DFT results

We ran HSE06 on Ca6PbO8 [Fm-3m] and found that its volume is 15 A^3/atom.
When a (100) slab of tetragonal Ge1 Li2 Sr1 Te4 [I-42m] is calculated with r2SCAN, the E_vac − E_VBM is 5.8 eV.
We ran r2SCAN+rVV10 on Mg3ZnS4 [Pmn21] and found that its shear modulus of elasticity is 23 GPa and its E-modulus is 61 GPa.
When chalcopyrite ZnSnP2 is calculated with r2SCAN, the (∂Eg/∂T)_V at T ≈ 300 K (fixed cell, r²SCAN phonons) is -0.299 meV/K.
We ran r2SCANh on CuAlGeSe4 [I-4] and found that its calculated minimum direct band gap is 2.10 eV, its calculated SOC-corrected band gap is 1.97 eV, its ρ_calc is 4.87 g/cc and its E_hull (compound itself excluded from the hull) is 2 meV atom⁻¹. When CuAlGeSe4 (tetragonal) is measured, the band gap is 2.25 eV and the density is 4.75 g/cm³ (experimental density).
We ran PBEsol on orthorhombic LaSnBi intermetallic [Cmcm] and found that its volume is 30 A^3/atom.
We ran r2SCAN on diamond-cubic Ge [Fd-3m] and found that its incompressibility is 71 GPa. When it is measured, the bulk modulus is 77.2 GPa (isothermal).
When rhombohedral CdAlBiTe (cadmium aluminum bismuth telluride) [R3m] (start: r²SCAN) is calculated with G₀W₀@r2SCAN, the minimum direct band gap Eg (G0W0 on r2SCAN) is 0.79 eV and the offset of the smallest direct gap above the band gap in G0W0 starting from r2SCAN is 0.00 eV.
We ran r2SCAN on perovskite LaLuO3 and found that its volume is 15 A^3/atom.
We ran r2SCAN+U on monoclinic Ag1 Cr1 O8 S2 [C2/m] and found that its ρ_calc is 3.91 g/cc and its E_hull (compound itself excluded from the hull) is -2 meV atom⁻¹.
When InTe5 [Cm] is calculated with r2SCAN+rVV10, the shear modulus of elasticity is 5 GPa and the E-modulus is 15 GPa.
We ran Boltzmann equation in r2SCAN on tetragonal Sr2SnO4 (strontium tin oxide) [P4_2/ncm] and found that its fractional contribution of intermode tunnelling to κph at T = 300 K from the phonon Boltzmann equation in r2SCAN is 23.53 %, its r2SCAN Boltzmann-transport lattice thermal conductivity anisotropy (highest/lowest direction) at 300 K is 1.63, its minimum over directions of the r2SCAN lattice thermal conductivity (LTC) at 300 K is 1.68 W/mK, its mean phonon Γ/ω at 300 K (r2SCAN BTE) is 4.36 % and its directionally averaged lattice thermal conductivity κL at 300 K from the r2SCAN phonon BTE is 2.39 W/mK.